Calculated properties

DFT-PBEsol gives InPb4Te5(100) surface (I4/mmm, No. 139) (9.0 Å thick film) a mean density of states in a window of roughly ±0.2 eV centred on EF of 0.119 states/eV per atom. DFT-PBEsol predicts that LaAu2 (P6/mmm, No. 191) has a mean density of states in a window of roughly ±0.2 eV centred on EF of 0.800 states/eV per atom and an average vF of 4.665 10⁵ m/s. DFT-PBEsol predicts that NbCo2Al(110) surface (P4/mmm, No. 123) (4.0 Å thick film) has a mean density of states in a window of roughly ±0.2 eV centred on EF of 1.018 states/eV per atom. AM05 gives CaAu2Cd(110) surface (Fm-3m, No. 225) (7.3 Å thick film) (remark: doubtful) a mean density of states in a window of roughly ±0.2 eV centred on EF of 0.423 states/eV per atom.